Simulation summary

Crystal; Symmetry; Method; Formation energy referenced to the Cmce phases of Sr₂SnO₄ and Ba₂SnO₄ [meV atom⁻¹]
Ba3SrSn2O8; Cm; PBEsol; 8.836
BaO₄SnSr; Cmc2₁; r²SCAN; 15.78
BaSr3Sn2O8; Cm; PBEsol; 9.371